Simulation summary

At the PBEsol level, tetragonal AgO4Ra2 (I4/mmm, tetragonal) shows a logarithmic average phonon frequency ω_log of 29.6 meV and a λ⟨ω²⟩ of 286 meV².
At the PBEsol level, rocksalt titanium nitride shows a logarithmic average phonon frequency ω_log of 36.2 meV, a clean-limit London penetration depth of 32 nm, a ξ_0 (clean limit) of 71 nm, a superconducting gap variation over the Fermi surface of 41 % and a λ⟨ω²⟩ of 1252 meV².